Calculated properties

## AuSnSb in F-43m
PET-OMAD-S (machine-learned potential) results
energy relative to the P-43m structure: -6.12 meV/atom